We ran DFT (PBEsol) on ZnCd3S3Se (P1) and found that its lattice parameter a is 4.065 Å, its lattice parameter b is 7.098 Å, its lattice parameter c is 7.835 Å, its ρ_calc is 4.971 g/cc and its mean nearest-neighbor separation is 2.442 Å.

We ran DFT (PBEsol) on Nb3V2N5 (Amm2, #38) ((100)-plane biaxial strain: -1%) and found that its lattice parameter a is 2.781 Å, its lattice parameter b is 14.13 Å, its lattice parameter c is 4.890 Å, its ρ_calc is 7.788 g/cc, its mean nearest-neighbor separation is 2.122 Å and its minimum first-shell distance around Nb is 2.166 Å.

We ran rev-vdW-DF2 on InGa3N3Sb (P3m1) and found that its lattice parameter a is 3.203 Å, its lattice parameter c is 14.37 Å, its ρ_calc is 6.345 g/cc, its mean nearest-neighbor separation is 2.090 Å, its minimum first-shell distance around In is 2.252 Å and its maximum distance from In to its first-shell neighbors is 2.252 Å.

When TbInAs (P-6m2) is calculated with DFT (PBEsol), the lattice parameter a is 4.674 Å, the lattice parameter c is 3.791 Å, the ρ_calc is 8.071 g/cc and the mean nearest-neighbor separation is 2.899 Å.

When TaGaP (P-62m, #189) is calculated with DFT (PBEsol), the lattice parameter a is 6.908 Å, the lattice parameter c is 3.342 Å, the ρ_calc is 10.16 g/cc and the mean nearest-neighbor separation is 2.583 Å.

When Cs4LiFeBr8 (P4/mmm, #123) ((001)-plane biaxial strain: +4.5%) is calculated with DFT (PBEsol), the lattice parameter a is 8.331 Å, the lattice parameter c is 9.053 Å, the ρ_calc is 3.260 g/cc, the mean nearest-neighbor separation is 2.804 Å, the minimum first-shell distance around Fe is 2.341 Å and the maximum distance from Fe to its first-shell neighbors is 2.341 Å.

We ran DFT (PBE) on HoCo4Sn12 (Im-3, #204) and found that its lattice parameter a is 9.224 Å.

Experiment gives unstrained ZrO2 (tetragonal, P42/nmc) a = 5.11 Å (face-centred fluorite-type cell) and a density of 6.1 g/cm³ (high-temperature form). When tetragonal zirconium dioxide (+3% axial strain in the [110] direction) is calculated with DFT (PBEsol), the lattice parameter a is 3.628 Å, the lattice parameter c is 5.159 Å, the ρ_calc is 6.030 g/cc, the mean nearest-neighbor separation is 2.086 Å, the minimum first-shell distance around Zr is 2.086 Å and the maximum distance from Zr to its first-shell neighbors is 2.086 Å.

When InBP2 (R3m, #160) ((10-10)-plane biaxial strain: -3%) is calculated with DFT (PBE), the lattice parameter a is 3.740 Å, the lattice parameter c is 36.60 Å, the ρ_calc is 4.346 g/cc, the mean nearest-neighbor separation is 2.138 Å, the minimum first-shell distance around In is 2.421 Å and the maximum distance from In to its first-shell neighbors is 2.486 Å.

When In5AlP5As (P3m1, #156) (+2.4% axial strain in the [1-100] direction) is calculated with DFT (PBEsol), the lattice parameter a is 4.197 Å, the lattice parameter c is 20.16 Å, the ρ_calc is 4.560 g/cc, the mean nearest-neighbor separation is 2.510 Å, the minimum first-shell distance around In is 2.539 Å and the maximum distance from In to its first-shell neighbors is 2.623 Å.

Measurements on GaSe (P63/mmc) find a = 3.755 Å (β (GaS type), β assignment uncertain) and a density of 5.03 g/cm³ (hexagonal). We ran r2SCAN+D3(BJ) on beta-gallium(II) selenide (P6_3/mmc, #194) and found that its lattice parameter a is 3.753 Å, its lattice parameter c is 16.06 Å, its ρ_calc is 5.041 g/cc and its mean nearest-neighbor separation is 2.443 Å.

We ran DFT (PBEsol) on Mn2OS (P-6m2, #187) (under 10 GPa) and found that its lattice parameter a is 2.903 Å, its lattice parameter c is 5.485 Å, its ρ_calc is 6.550 g/cc, its mean nearest-neighbor separation is 2.149 Å and its average Mn-site bond length (6 nearest neighbors) is 2.166 Å.

When Ru5Ir (P-6m2, #187) (+2.4% axial strain in the [1-100] direction) is calculated with DFT (PBEsol), the lattice parameter a is 2.741 Å, the lattice parameter c is 12.72 Å, the ρ_calc is 14.20 g/cc, the mean nearest-neighbor separation is 2.622 Å, the minimum first-shell distance around Ru is 2.608 Å and the maximum distance from Ru to its first-shell neighbors is 2.741 Å.

In experiments on CdGa2O4 (spinel, Fd-3m), the density is 6.62 g/cm³ (X-ray density). When CdGa2O4 (R3m) is calculated with DFT (PBEsol), the lattice parameter a is 5.958 Å, the lattice parameter c is 16.30 Å, the ρ_calc is 6.279 g/cc and the mean nearest-neighbor separation is 1.961 Å.

When MoCrSb4 (P2) (-2% biaxial strain in the (010) plane) is calculated with DFT (PBE), the lattice parameter a is 6.027 Å, the lattice parameter b is 3.349 Å, the lattice parameter c is 6.867 Å, the ρ_calc is 7.608 g/cc, the mean nearest-neighbor separation is 2.692 Å and the minimum first-shell distance around Cr is 2.684 Å.

When AgPbAs (P4_2/mmc, #131) (under 1.5 GPa) is calculated with DFT (PBEsol), the lattice parameter a is 4.863 Å, the lattice parameter c is 6.712 Å, the ρ_calc is 8.161 g/cc, the mean nearest-neighbor separation is 2.606 Å, the minimum first-shell distance around Ag is 2.431 Å and the maximum distance from Ag to its first-shell neighbors is 2.431 Å.